Simulation summary

BEEF-vdW on rev-vdW-DF2 geometries run on bare Ta(110), ordered monolayer of the thiol C6H5F9S (R-SH → RS* + ½ H2, R = 1H,1H,2H,2H-perfluorohexyl), 3.26 molecules per nm², 1 per cell (remark: this kind of calculation missed its lab check; such changes were mostly too negative) finished: work function shift ΔΦ on coating = 0.01 eV
ωB97M-V/C-PCM//B3LYP-D4 run on the aqueous cleavage of the In-O bond of InF2(H2O)-OIn(OH)2(H2O) (a cluster model of In2O3) by H2O2 (keeping its O-O bond), 3 further explicit waters, etchant at 1 mol/L, a path on which the metal first binds the new group (remark: this method missed its lab check; in ωB97M-V/SMD it lies below a neighboring minimum, so is no barrier from that side; includes the metal's uptake of water; the metal may hold too few waters; forms with a further bridge, which can be much lower, were left out) finished: Gibbs free energy of the second transition state (H transfer) relative to the separated reactants at 25 °C = -99.7 kJ mol⁻¹
HSE06 on r²SCAN geometries run on heavily carbon-doped AlSb (F-43m, 1.1×10²¹ dopant atoms/cm³ on 6.25% of the aluminum sites), neutral dopants in a periodic supercell, lattice constants fixed at the undoped r2SCAN+rVV10 values, without SOC (remark: not checked against measurements; one dopant per cell can't show mixed charge states) finished: no. of free carriers per dopant (host conduction or valence band) = 0.00
ωB97M-V//ωB97X-D3(BJ) run on the gas-phase dissociative ionization e⁻ + SbH2(NiPr2) → SbH2⁺ + NiPr2 + 2 e⁻ (remark: not checked against measurements) finished: thermodynamic energy threshold E_thr at 0 K = 10.59 eV
hybrid DFT (HSE06) run on normal Si-Si bond with an extra N atom near the interface of SiO2 on the (001) face of Si0.75Ge0.25 strained to Si, at a depth of 1.6 Å in the Si0.75Ge0.25 from interface 1 (remark: one site in one model; a metastable level; its rebonding leaves an atom further out short of a bond; this method missed its lab check) finished: thermodynamic charge transition level ε(0/-1) referenced to the Si0.75Ge0.25 valence band maximum = 0.46 eV
HSE06 on r²SCAN geometries run on amorphous Ga2O3, O atom (bonded to 3 Ga; 2.67 Å from the defect) (the higher in coupling of 2 such) at an O vacancy holding two H (charge 0; as two H on metals; the missing O was bonded to 3 Ga; nearest metals Ga at 1.8 Å, Ga at 1.9 Å, Ga at 2.0 Å, Ga at 2.8 Å and Ga at 3.2 Å) (remark: such values missed their lab check; a learned potential made the glass) finished: oxygen-17 quadrupolar coupling C_Q = 7.42 MHz
RPBE//rev-vdW-DF2 run on the reaction MoCp(CO)2(NO)* → Mo(CO)2(NO)* + (Cp)* on Mo(321) precovered with 10.8 O per nm², 1.67 nm² cell (remark: the surface itself rearranges; the layer rearranges into a higher form than its reference, and a lower one may exist; only an estimate, as no saddle converged; the clean surface's value is doubtful) finished: transition-state energy relative to that on the clean surface, both referenced to the gas phase = 4.09 eV
rev-vdW-DF2 run on amorphous InGaZnO4 with 6.9 OH per nm², band of the O-H stretch of hydrogen-bonded OH bonded to Ga and In (the higher in wavenumber of 2 such; one mode per cell) at the reacting site after the step O-H* + O-WF5* → (O)2WF4* + HF (earlier: WF6 binds at O-H and loses F as HF), 1.2 nm² cell (remark: such values missed their lab check in r2SCAN+rVV10; one small patch, and a learned potential made the glass; the product may have lower forms) finished: band position (harmonic approximation) = 3455 cm⁻¹